Computed values

NiB4 (R-3m), -2% biaxial strain in the (0001) plane; MACE-MPA-0 (machine-learned potential) (remark: without LO-TO splitting); highest zone-center phonon 741 cm⁻¹
ordered Sn0.8Ge0.2Se0.2Te0.8 (R3m, #160); SevenNet-0 (machine-learned potential); volume 31.3 Å³ per atom
Co3N (P6322, #182); r2SCAN meta-GGA (remark: doubtful); lowest optical phonon at the zone centre (negative if imaginary) -669.9 cm⁻¹
TaSnSSe3 (P3m1, #156); HSE06+D3(BJ); density of states within about 0.2 eV of the Fermi level 0.409 states/eV per atom